Simulation summary

When Hf3Cu4Ge4 (Immm) is calculated with r²SCAN, the ε″ (interband, 3 eV) is 21 and the ε″ (interband, 5 eV) is 11.
When BaPtIn3 (I4mm) is calculated with r²SCAN, the ε″ (interband, 3 eV) is 9.7 and the ε″ (interband, 5 eV) is 6.2.
When TiRh3 (P63/mmc) is calculated with r²SCAN, the ε″ (interband, 0.5 eV) is 51, the ε″ (interband, 0.75 eV) is 45, the ε″ (interband, 1 eV) is 38, the ε″ (interband, 1.25 eV) is 33, the ε″ (interband, 1.5 eV) is 38 and the ε″ (interband, 2 eV) is 42.
When CaNbPd6 (P4/mmm) is calculated with r²SCAN, the ε″ (interband, 0.5 eV) is 14, the ε″ (interband, 0.75 eV) is 10, the ε″ (interband, 1 eV) is 25, the ε″ (interband, 1.25 eV) is 27, the ε″ (interband, 1.5 eV) is 37 and the ε″ (interband, 2 eV) is 34.
We ran r²SCAN on CaMgIn (I4/mmm) and found that its ε″ (interband, 0.5 eV) is 49, its ε″ (interband, 0.75 eV) is 30, its ε″ (interband, 1 eV) is 23, its ε″ (interband, 1.25 eV) is 24, its ε″ (interband, 1.5 eV) is 23 and its ε″ (interband, 2 eV) is 13.
We ran r²SCAN on AcZn2AlSi (Imm2) and found that its ε″ (interband, 0.5 eV) is 90, its ε″ (interband, 0.75 eV) is 35, its ε″ (interband, 1 eV) is 38, its ε″ (interband, 1.25 eV) is 33, its ε″ (interband, 1.5 eV) is 27 and its ε″ (interband, 2 eV) is 23.
When ordered Ta0.5Nb0.5Se2 (P-6m2) is calculated with r2SCAN+rVV10, the ε″ (interband, 3 eV) is 7.9 and the ε″ (interband, 5 eV) is 11.
We ran r²SCAN on PrPdP (P63/mmc) and found that its ε″ (interband, 0.5 eV) is 2.9, its ε″ (interband, 0.75 eV) is 2.4, its ε″ (interband, 1 eV) is 2.7, its ε″ (interband, 1.25 eV) is 8.5, its ε″ (interband, 1.5 eV) is 29 and its ε″ (interband, 2 eV) is 16.